Formula  Symmetry  Case  Functional  p-type Seebeck coefficient S (p = 10²¹ cm⁻³, T = 600 K, τ⁻¹ ∝ DOS) [μV K⁻¹]
cinnabar-type HgSe  P3221  -  Boltzmann transport with scattering in proportion to the density of states (r2SCAN's bands fitted to HSE06's, with spin-orbit coupling)  78
chalcopyrite CdSnP$_{2}$  I-42d  temperature: 600, bands: hse06, doping: 21  Boltzmann transport with scattering in proportion to the density of states (r2SCAN's bands fitted to HSE06's, with spin-orbit coupling)  45